First-principles data

KRbH2 (P4/mmm) by PET-OMat-S (machine-learned potential) (remark: without LO-TO splitting) → top optical phonon 742 cm⁻¹
VHfSSe3 (P3m1) by PBE+D3(BJ) → energy of formation -1.1 eV per atom
ordered TaSi0.75Ge0.25 (Cmmm) by PET-OMAD-S (machine-learned potential) → lowest optical phonon at the zone centre (negative if imaginary) -93.79 cm⁻¹
niobium dicarbide (P6/mmm), cell parameters taken from NbB2 by PBEsol → density of states within about 0.2 eV of the Fermi level 0.505 states/eV per atom, mean Fermi velocity 7.658 10⁵ m/s, Drude plasma energy (mean over directions) 9.881 eV, Drude plasma energy (in the basal plane) 9.920 eV, Drude plasma energy (along c) 9.801 eV, resistivity times mean free path, ρλ (mean over directions) 4.334 10⁻¹⁶ Ω m²